When an isolated pair of neutral Rb and Ir atoms (lowest electronic state found, spin-unrestricted) is calculated with scalar-relativistic r2SCAN, the ⟨S²⟩(R = 0.35 Å) is 6.05, the ⟨S²⟩(R = 0.4 Å) is 2.01, the ⟨S²⟩(R = 0.45 Å) is 0.00, the ⟨S²⟩(R = 0.5 Å) is 0.00, the ⟨S²⟩(R = 0.6 Å) is 0.00 and the ⟨S²⟩(R = 0.7 Å) is 0.00.

We ran scalar-relativistic r2SCAN on a single gas-phase pair of neutral Rh and Hf atoms (most stable electronic state found within the spin-unrestricted approach) and found that its ⟨S²⟩(R = 0.35 Å) is 0.76, its ⟨S²⟩(R = 0.4 Å) is 0.75, its ⟨S²⟩(R = 0.45 Å) is 3.76, its ⟨S²⟩(R = 0.5 Å) is 3.75, its ⟨S²⟩(R = 0.6 Å) is 3.75 and its ⟨S²⟩(R = 0.7 Å) is 3.76.

We ran scalar-relativistic r2SCAN on a single gas-phase pair of neutral Ge and Pb atoms (most stable electronic state found within the spin-unrestricted approach) and found that its ⟨S²⟩(R = 1.4 Å) is 0.00, its ⟨S²⟩(R = 1.5 Å) is 0.00, its ⟨S²⟩(R = 1.6 Å) is 0.00, its ⟨S²⟩(R = 1.8 Å) is 0.00, its ⟨S²⟩(R = 2 Å) is 2.01 and its ⟨S²⟩(R = 2.2 Å) is 2.01.

We ran scalar-relativistic r2SCAN on a single gas-phase pair of neutral He and Cs atoms (most stable electronic state found within the spin-unrestricted approach) and found that its ⟨S²⟩(R = 2.4 Å) is 0.75, its ⟨S²⟩(R = 2.6 Å) is 0.75, its ⟨S²⟩(R = 2.8 Å) is 0.75, its ⟨S²⟩(R = 3 Å) is 0.75, its ⟨S²⟩(R = 3.25 Å) is 0.75 and its ⟨S²⟩(R = 3.5 Å) is 0.75.